DFT results

r2SCAN with HSE06 band edges gives a film of Ba3Ti on amorphous Al2O3 (remark: a learned potential made the glass; doubtful) a φ_Bp of 5.081 eV.
r2SCAN with HSE06 band edges predicts that a film of Sc3Be on amorphous SiO2 (remark: a learned potential made the glass; doubtful) has a φ_Bp of 5.798 eV.
r2SCAN with HSE06 band edges predicts that crystalline Hf3Al on amorphous Al2O3 (remark: a learned potential made the glass; doubtful) has a φ_Bp of 4.788 eV.
Experimentally, the interface of GaN with HfO2 has a valence band offset of 0.5 eV (GaN's edge is the higher, ALD film, XPS). r2SCAN with dielectric-dependent hybrid r2SCAN band edges gives amorphous HfO2 on GaN(0001) (remark: a learned potential made the glass; this method failed its lab check) a valence-edge offset (barrier for holes) of 0.92 eV and an IPE barrier Φ_e of 5.37 eV.
r2SCAN with hybrid band edges predicts that amorphous Hf0.9Dy0.1O1.95/4H-SiC (remark: a learned potential made the glass; 4f levels left out) has a valence-edge offset (barrier for holes) of 2.129 eV.
r2SCAN with HSE06 band edges predicts that a film of crystalline CrRu on amorphous HfO2, interfacial oxygen 4.5 nm⁻² (remark: a learned potential made the glass; doubtful) has a φ_Bp of 3.363 eV.
r2SCAN with hybrid band edges gives amorphous Al0.8Ca0.2O1.2N0.13/GaN (remark: a learned potential made the glass) a valence-edge offset (barrier for holes) of 0.774 eV.
r2SCAN with HSE06 band edges gives largely disordered BaW on amorphous ZrO2 with 7 O/nm² between them (remark: a learned potential made the glass; doubtful) a φ_Bp of 4.299 eV.